Calculated properties

TiVMo2N2 (Amm2) by HISS → average DOS within approximately ±0.2 eV of the Fermi level 0.411 states/eV per atom
orthorhombic CrFBr2 (Immm, No. 71), on the lattice of CrFCl2 by TM → maximum spin magnetic moment on a single atom 2.835 μB
monoclinic Ag2ZnAsSeS3 (Cm, No. 8), Cm order with 67% unlike pairs by MGGAC → average DOS within approximately ±0.4 eV of the Fermi level 0.268 states/eV per atom
orthorhombic YSc2Si4 (Immm, No. 71) by r2SCAN → bulk modulus 104 GPa
orthorhombic Cd2SnGeAs4 (Fmm2, No. 42) by vdW-DF-cx → computed energy gap 0.0 eV
KCN5O2 (Cc), -0.5% biaxial strain in the (001) plane by HSE06 → distance from C to its farthest first-shell neighbor 1.422 Å, strain along the (001) plane normal 0.467 %
monoclinic CBr3F3Si (C2/m, No. 12), on the lattice of CCl3F3Si by HSE06+D3 → mean nearest-neighbour distance 1.729 Å, mean distance between the Br site and its first-shell neighbors 2.169 Å
hexagonal ScIn3C3 (P6_3/mmc, No. 194) by HSE06 → computed Eg (direct) 1.113 eV
cubic K3SbO4 (P-43n, No. 218), -4.5% biaxial strain in the (001) plane, other dimensions held by r2SCAN → electron effective mass 0.50 m_e
trigonal Mg3Cd2ZnS6 (P3m1, No. 156) by MACE-MPA-0+D3(BJ) (machine-learned potential) (remark: without LO-TO splitting) → highest-frequency Γ mode without LO–TO splitting 384 cm-1
rhombohedral TiScBr6 (R-3, No. 148) by SevenNet-l3i5 (machine-learned potential) → second-order elastic constant C44 22.51 GPa, ν (Hill average) 0.165, longitudinal sound speed in the polycrystalline material 3.190 km s⁻¹, transverse acoustic velocity vT in polycrystalline form 2.020 km s⁻¹, Debye temperature from elastic constants 214.8 K
orthorhombic Hf3Bi2Sb (Cmcm, No. 63) by PBEsol (remark: without LO-TO splitting) → highest-frequency Γ mode without LO–TO splitting 177 cm-1
Mg2SeTe (P-4m2) by HSE06@PBE → computed energy gap 2.8 eV
tetragonal SrMgCr2O8 (I-4m2, No. 119) by PBEsol → average volume per atom 13 Å³ per atom
SnTiSe2Te2 (P3m1), at 1.5 GPa by rev-vdW-DF2 → average DOS within approximately ±0.2 eV of the Fermi level 0.467 states/eV per atom
Ge4Se3Te (Pm), +1.6% uniaxial strain along [010], other dimensions held by r2SCAN+rVV10 → mean nearest-neighbour distance 2.573 Å, minimum distance from Se to its nearest neighbors 2.534 Å, distance from Se to its farthest first-shell neighbor 2.601 Å